V5Se4 [I4/m], Si substituting for V (12-fold site), 1 in 15 | DFT-r2SCAN | substitution energy: 0.8 eV
Ca5Ga2Al [Fmmm, orthorhombic], indium replacing gallium, sublattice concentration 1/8 | r2SCAN+SOC (remark: doubtful: it includes the strain energy of another functional's geometry) | substitution energy: 0.1 eV
Sb2Se2Te [R3m, rhombohedral], gold replacing antimony (next to 6 Se), sublattice concentration 1/14 | DFT-HSE06 (remark: doubtful: it includes the strain energy of another functional's geometry) | substitution energy: 1.3 eV
D024 TiPt3 [P6_3/mmc, hexagonal], lanthanum replacing titanium (site 2 of 2), sublattice concentration 1/8 | PET-OMat-S (machine-learned potential) | substitution energy: 0.8 eV